Calculated properties

Calculations on CH<sub>3</sub>C(C)CH<sub>2</sub> on the Al/Ni-terminated (110) surface of NiAl with rev-vdW-DF2 yield a shortest C–Ni bond length between adsorbate and surface of 1.90 Å, a shortest C–Al bond length between adsorbate and surface of 2.07 Å, a maximum C-C bond length within the adsorbate of 1.51 Å and a longest C–H bond in the adsorbed species of 1.10 Å. Calculations on TMA on the clean Ni(100) surface (non-dissociative adsorption, θ = 1.04 nm⁻²) with vdW-DF2 (remark: at best metastable, as a reacted form is lower in r2SCAN+rVV10) yield a shortest bond from adsorbate C to surface Ni of 2.07 Å.